Simulation summary

K2Hg2IrO6 (C2/m, monoclinic) | DFT-r2SCAN | effective mass of holes at 10° to the c-axis: 8.5 m₀ | mh* (10° from a*): 26 m₀
caustic soda (Pbcm, orthorhombic) | DFT-r2SCAN | effective hole mass parallel to b: 0.94 m₀ | m*h,a: 2.1 m₀ | c-axis hole mass mh,c: 16 m₀
PbSc2S4 (Pnma, orthorhombic) | DFT-r2SCAN | c-axis hole mass mh,c: 0.72 m₀ | effective hole mass parallel to b: 0.76 m₀ | m*h,a: 2.3 m₀
K4PoSe (P4/mmm) | r²SCAN+rVV10 | hole effective mass mh* in the (001) plane: 2.0 m₀
hexagonal gallium mononitride | DFT-r2SCAN | hole effective mass mh* in the (001) plane: 1.4 m₀ | c-axis hole mass mh,c: 1.7 m₀ [expt.: hole mass = 0.6769 m_e (wurtzite, in the basal plane, C valence band), hole mass = 0.3 m_e (wurtzite, along c, crystal-field split-off hole)]
ordered Na0.5Li0.5LaTi2O6 (P1, triclinic) | DFT-r2SCAN | m*h (2° off [1−10]): 1.7 m₀ | m*h (2° off [110]): 2.2 m₀ | effective mass of holes along c*: 43 m₀
K3GeTe3 (C2/c) | r²SCAN+rVV10 | effective hole mass parallel to b: 2.5 m₀ | mh at 25° to the (001) plane normal: 2.5 m₀ | m*h (5° off [10−1]): 4.0 m₀
dipotassium selenate (Fddd, orthorhombic) | DFT-r2SCAN | c-axis hole mass mh,c: 6.6 m₀ | effective hole mass parallel to b: 10 m₀ | m*h,a: 18 m₀
Cs2Hg2UTe4 (P2/m, monoclinic) | r²SCAN+rVV10 | effective hole mass parallel to b: 0.47 m₀ | effective mass of holes at 5° to the c-axis: 30 m₀
PbMn2O6 (P-31m, trigonal) | r²SCAN+U | hole effective mass mh* in the (001) plane: 5.3 m₀ | c-axis hole mass mh,c: 4.2 m₀
TlTaO3 (P-31c) | r²SCAN+rVV10 | hole effective mass mh* in the (001) plane: 0.52 m₀ | c-axis hole mass mh,c: 1.2 m₀
YFeW2O8 (P-1, triclinic) | r²SCAN+U | effective mass of holes normal to the (010) plane: 4.2 m₀ | mh* (19° from a*): 15 m₀ | effective mass of holes at 18° to the c-axis: 33 m₀
Bi2GaSe4Cl (C2/m, monoclinic) | r²SCAN+rVV10 | hole band mass in a direction inclined at 6° to [100]: 0.37 m₀ | effective hole mass parallel to b: 0.42 m₀ | mh at 6° to the (001) plane normal: 2.0 m₀
Al5C3N (P63mc, hexagonal) | DFT-r2SCAN | hole effective mass mh* in the (001) plane: 1.4 m₀
Zn2PdCl6 (C2/c) | r²SCAN+rVV10 | effective mass of holes at 11° to the c-axis: 8.2 m₀ | effective hole mass parallel to b: 9.0 m₀ | mh* (11° from a*): 17 m₀
Sr4AsI5 (C2/m) | r²SCAN+rVV10 | effective hole mass parallel to b: 0.45 m₀ | c-axis hole mass mh,c: 3.5 m₀ | hole effective mass perpendicular to the bc plane: 50 m₀